First-principles data

With a collision-limit estimate on ωB97M(2)//PBE0-D3(BJ), we obtain for the gas-phase reaction Zr(NMe2)3 → Zr(NMe2)2 + NMe2 (remark: not checked against measurements; a ground state's spin is unsure) a log10(k∞,max/s⁻¹) at 200 °C of -23.4, a log10(k∞,max/s⁻¹) at 300 °C of -16.0 and a log10(k∞,max/s⁻¹) at 400 °C of -10.8.
Calculations on rutile-phase TiO2 containing 2 Al in place of Ti and 1 vacant O site per 16 formula units (film orientation: (101), biaxial strain: -2%, space group: P1, configuration: lowest in energy found) with DFT (PBEsol) (remark: not checked against measurements; the rutile cell can't hold a distortion that may lower it; for one orientation of the dopants) yield a strain energy with respect to the stress-free structure of 25.8 meV per formula unit and an average in-plane stress (tensile positive) of -7.0 GPa.
Calculations on the gas-phase dissociation MoCp(OH)2 → MoCp(OH) + OH with PBE0-D3(BJ)//ωB97X-D3(BJ) (remark: not checked against measurements; a ground state's spin is unsure) yield a bond dissociation energy D_0 of 3.57 eV.
Calculations on the gas-phase dissociative ionization e⁻ + SbH2F → SbHF⁺ + H + 2 e⁻ with B2GP-PLYP-D3(BJ)//ωB97X-D3(BJ) (remark: not checked against measurements) yield a thermochemical threshold at 0 K of 11.29 eV.
Calculations on the reaction Ni(Cp)* → Ni(cyclo[CCHCHCHCH])* + H* on Al/Ni-terminated NiAl(110) with rev-vdW-DF2 (remark: this method missed its lab check) yield a transition-state energy relative to the adsorbed reactant of 1.90 eV.
With PBEsol (partly with r2SCAN force constants) + T-matrix and Boltzmann transport, we obtain for H on the N site in β-Si3N4 (neutral defect at the 2c nitrogen position on the 3-fold axis, hydrogen off-site after relaxation, direction-averaged) (remark: the same calculation in r2SCAN missed its lab check; this method makes the pure crystal's conductivity far too high; a defect's relative effect may be much too large; rough, as an atom is too loosely held to be harmonic) a defect concentration nd that lowers κL by 10% at 300 K of 4.1e+18 cm^-3 and a defect concentration nd that lowers κL by 50% at 300 K of 5.4e+19 cm^-3.
With rev-vdW-DF2, we obtain for the band of the umbrella of SiH3 bonded to Ge (one mode per cell) at the reacting site after the step SiH3CH3(g) → SiH3* + CH3* (at the two atoms of one dimer (bare Ge and bare Ge)) on otherwise H-terminated Si(001)-2×1 (cell area 2.4 nm²) (remark: the product may have lower forms) a vibrational frequency in the harmonic approximation of 825 cm^-1.
Calculations on a stack of monoclinic HfO2(010) between Mo(110) electrodes with 5.6 more O per nm² (interface (1)) with r2SCAN meta-GGA (remark: one small model of the interface; the same calculation in HSE06 failed its lab check on electron barriers) yield a p-type SBH, EF − E_VBM(oxide) of 3.26 eV.
With ωB97M-V//ωB97X-D3(BJ), we obtain for the gas-phase dissociative electron attachment e⁻ + ZrCl(OMe) → Zr(OMe)⁻ + Cl (remark: not checked against measurements; a ground state's spin is unsure) a thermochemical threshold at 0 K of 4.75 eV.
Calculations on an In self-interstitial in zincblende InP (charge +2, spin 1/2, about Td symmetry, nucleus: P with 4 In at 2.55 Å, 10.55 Å from the atom with the most spin, mean of 12 alike) with HSE06 hybrid DFT (remark: the isotropic part lacks core polarization) yield a smallest-magnitude principal value of the ³¹P hyperfine tensor of 6.15 MHz, a middle principal phosphorus-31 HFC value by magnitude of 6.34 MHz and a largest-magnitude eigenvalue of A(³¹P) of 8.88 MHz.
With r2SCAN meta-GGA, we obtain for antipolar orthorhombic (Pbca) Hf0.5Zr0.5O2 with Ge on 3.12% of the cation sites (stress-free, one quasi-random Zr16Hf15GeO64 cell) (remark: not checked against measurements) a shortest cell edge in the pseudocubic setting of 5.021 Å, an intermediate pseudocubic lattice constant of 5.073 Å and a maximum pseudocubic lattice parameter of 5.236 Å.
Calculations on the reaction [C5H9O2]* + Hf(NMe2)4 → NMe2* + [C5H9O2]Hf(NMe2)3 (Hf(NMe2)4 = tetrakis(dimethylamido)hafnium) at a full inhibitor layer of pivalic acid (bound by tBuCOOH + OH* → C5H9O2* + H2O; 2.8 per nm²) on a-SiO2 with a surface OH coverage of 4.1 per nm² (1.45 nm² supercell) with rev-vdW-DF2//r2SCAN+rVV10 (remark: not checked against measurements; an unconfirmed saddle; one patch of a glass that a learned potential made; the slab has a lower form) yield a transition-state level, with the zero of energy at the separated reactants of 1.10 eV and a ΔE‡ (from the adsorbed state) of 1.81 eV.
Calculations on gaseous HfEt(NMe2)2 (name: bis(dimethylamido)(ethyl)hafnium) with PBE0-D3(BJ)//ωB97X-D3(BJ) (remark: not checked against measurements) yield an IE_v of 5.73 eV, an ionization energy (adiabatic, cation rearranged) of 5.29 eV and an EA_vert of 0.10 eV.
With rev-vdW-DF2, we obtain for Zr_Si in NiSi2(111) (Si termination, depth 3.0 Å) (remark: this method missed its lab check on pure metals) an E_sub (Zr replacing Si, solid Zr and Si as references) of -0.22 eV and an E_segr from a like site at 4.6 Å depth to this site (negative if exothermic) of -0.32 eV.
Calculations on the reaction Ta(N(CH3)2)3(NH3)* → Ta(N(CH3)2)3* + NH3* on N-terminated ε-TaN(10-11) with r2SCAN+rVV10//rev-vdW-DF2 (remark: this method puts whole depositions too far uphill) yield a ΔE_rxn (species adsorbed separately) of -1.04 eV.
Calculations on a Ga atom (bonded to 5 O; 3.68 Å from the defect) at an O vacancy (charge 0; the missing O was bonded to 1 Ga and 3 Zn; nearest metals Ga at 1.5 Å, Zn at 1.5 Å, Zn at 2.6 Å, Zn at 2.7 Å and Ga at 3.6 Å) in InGaZnO4 (amorphous) with r2SCAN meta-GGA (remark: such values missed their lab check; a learned potential made the glass) yield a ⁷¹Ga quadrupole coupling C_Q (eQV_zz/h) of 6.7 MHz and an EFG asymmetry parameter η of 0.41.